Computed values

[DFT (PBEsol)] Sc2SbTe in P4/mmm, No. 123: electronic DOS in a window of about ±0.2 eV centered on the Fermi energy = 0.482 states/eV per atom, Fermi-surface average of v_F = 5.483 10⁵ m/s, G_H = 39.86 GPa, VRH-averaged elastic modulus E = 101.0 GPa, single-crystal elastic constant C11 = 120.7 GPa, single-crystal elastic constant C12 = 75.53 GPa
[hybrid DFT (HSE06)] RuWTaTi in P4mm, No. 99, (110) surface plane, 17.7 Å thick film: calculated VBM–CBM gap = 0.00 eV
[DFT (PBEsol)] Mn2Ti3Hf in P4/mmm, No. 123, (101) surface plane, 11.4 Å thick film: γ_surf = 2.27 J m-2
[DFT (r2SCAN)] SnAuNi2 in I4/mmm, No. 139, (101) surface plane, 13.2 Å thick film: electron work function = 4.68 eV
[DFT (r2SCAN)] MoZnO4 in P2/c, No. 13, rhodium on the zinc site, 1 in every 4 substituted: total spin moment per cell = 1 μB, largest single-site spin moment (m_max) = 0.336 μB
[r²SCAN+rVV10] Hf5Si3 in P6_3/mcm, No. 193, indium on the silicon site, 1 in every 12 substituted: substitutional energy = 1.86 eV
[DFT (r2SCAN)] fluorite-type Sn2Pt, antimony on the platinum site, 1 in every 8 substituted (remark: doubtful): substitutional energy = 3.20 eV
[SevenNet-0 (machine-learned potential)] Cs3PSe3 in R3m, No. 160: mean atomic volume = 41.2 Å³ per atom
[EV93] ZrHf3S7Se in P3m1, No. 156: calculated largest E_g near the Fermi energy = 0.688 eV, calculated energy separation between the highest filled and lowest empty states = 0.688 eV
[hybrid DFT (HSE06)] V2SrO5 in P2_1/m, No. 11, neutral missing oxygen atom (next to 1 V), calculated in a cell of 32 atoms: calculated largest E_g near the Fermi energy = 2.312 eV, calculated energy separation between the highest filled and lowest empty states = 2.312 eV, total spin moment per cell = 2 μB, largest single-site spin moment (m_max) = 1.962 μB
[DFT (r2SCAN)] Mo3Ti4 in Cm, No. 8: separation of the closest pair of atoms = 2.584 Å
[hybrid DFT (HSE06)] InNbHfC in P-3m1, No. 164, (11-20) surface plane, 8.1 Å thick film (remark: doubtful: it includes the strain energy of another functional's geometry): γ_surf = 2.38 J m-2
[DFT (r2SCAN)] Al3Co2RhHf3 in P-62m, No. 189, (10-10) surface plane, 11.9 Å thick film: ⟨d_NN⟩ = 2.522 Å, film thickness (nucleus to nucleus) = 10.52 Å, separation of the closest pair of atoms = 2.463 Å
[DFT (r2SCAN)] CaBaLi2P2 in P-3m1, No. 164, neutral missing phosphorus atom, calculated in a cell of 54 atoms: calculated largest E_g near the Fermi energy = 0.680 eV, calculated energy separation between the highest filled and lowest empty states = 0.000 eV
[hybrid DFT (HSE06)] Cs2PaF7 in C2/c, neutral H interstitial, 40-atom cell: calculated largest E_g near the Fermi energy = 4.396 eV, calculated energy separation between the highest filled and lowest empty states = 4.396 eV, total spin moment per cell = 1 μB
[DFT (r2SCAN)] Ru6NbTa2Ti3 in I4mm, No. 107, neutral missing titanium atom (site 3 of 3), 24-atom supercell, referenced to the pure elements: formation energy E_f = 1.91 eV
[rVV10] Hf2SiAsTe2 in P-4m2, No. 115: electronic DOS in a window of about ±0.2 eV centered on the Fermi energy = 0.241 states/eV per atom, G_H = 31.57 GPa, VRH-averaged elastic modulus E = 77.61 GPa, single-crystal elastic constant C11 = 144.5 GPa, single-crystal elastic constant C12 = 38.27 GPa, single-crystal elastic constant C13 = 21.38 GPa
[DFT (r2SCAN)] AuRh2Y4 in R-3m, No. 166, (10-11) surface plane, 12.4 Å thick film: electronic DOS in a window of about ±0.2 eV centered on the Fermi energy = 0.730 states/eV per atom
[DFT-LDA] Al4InAg3La2 in P-4m2, No. 115, neutral silver antisite on the lanthanum site, 30-atom supercell, referenced to the pure elements (remark: doubtful: it includes the strain energy of another functional's geometry): formation energy E_f = 3.64 eV
[OFR2] Pt3Ta in Pmmn, No. 59: electronic DOS in a window of about ±0.4 eV centered on the Fermi energy = 0.532 states/eV per atom
[DFT (PBEsol)] CaSr7Sb2As2 in Immm, No. 71, close dopant pair: electronic DOS in a window of about ±0.4 eV centered on the Fermi energy = 0.536 states/eV per atom, pair interaction energy (negative = attractive) = -0.019 eV
[DFT (PBEsol)] AuKCl4 in P2_1/c, No. 14, (001) surface plane, 12.0 Å thick film: E_vac − E_VBM = 6.57 eV
[optB88-vdW] MgLaPt in P4/nmm, Ir substituting for Pt, 1 in 8 (remark: doubtful: it includes the strain energy of another functional's geometry): substitutional energy = 0.67 eV
[DFT-LDA] Mn4VHf in F-43m, No. 216, neutral missing vanadium atom, calculated in a cell of 24 atoms: electronic DOS in a window of about ±0.4 eV centered on the Fermi energy = 1.628 states/eV per atom, spin polarization ratio near the Fermi energy = 10.12 %, total spin moment per cell = 7.447 μB, largest single-site spin moment (m_max) = 0.548 μB
[DFT (r2SCAN)] GeBiSbTe4 in P2, No. 3: unit-cell parameter a = 7.382 Å, unit cell dimension b = 9.228 Å, lattice parameter c = 7.400 Å
[r²SCAN+SOC] PtY2Si in Amm2, No. 38, neutral missing platinum atom, calculated in a cell of 24 atoms: electronic DOS in a window of about ±0.4 eV centered on the Fermi energy = 0.546 states/eV per atom
[optPBE-vdW] TaOCl2Br in C2/m, No. 12, selenium on the chlorine site (2-fold site), 1 in every 12 substituted: total spin moment per cell = 1.002 μB, largest single-site spin moment (m_max) = 0.525 μB
[RS-DDH] wurtzite-stannite ZnCu2GeS4: calculated largest E_g near the Fermi energy = 1.655 eV, calculated energy separation between the highest filled and lowest empty states = 1.655 eV [experiment: band gap 2.04 eV (orthorhombic)]
[hybrid DFT (HSE06)] HfCu2P2 in P-3m1, No. 164, (0001) surface plane, 12.1 Å thick film: electronic DOS in a window of about ±0.2 eV centered on the Fermi energy = 0.108 states/eV per atom
[DFT-LDA] Cu3Ag4 in I4mm, No. 107, (100) surface plane, 7.1 Å thick film: electron work function = 4.45 eV
[DFT-LDA] Mo3CrC2N2 in P3m1, No. 156, (11-20) surface plane, 7.0 Å thick film (remark: doubtful: it includes the strain energy of another functional's geometry): γ_surf = 3.53 J m-2
[hybrid DFT (HSE06)] Al6Cu2Ni3Co in Amm2, No. 38, neutral copper antisite on the nickel site (site 1 of 3), 24-atom supercell, referenced to the pure elements (remark: doubtful: it includes the strain energy of another functional's geometry): formation energy E_f = 0.14 eV